compound; functional; closest W separation at the energetically most favourable adsorption site [angstrom]; height h at the preferred adsorption site, above the top atom of the clean surface [angstrom]; Bader charge at the most stable site [e]; magnitude of the Hirshfeld atomic spin population N↑ − N↓ of the adatom at the minimum-energy site [μB]
isolated Mn adatom on W(110) under 1.5% biaxial tensile strain; r2SCAN+rVV10; 2.60; 2.02; 0.28; 4.29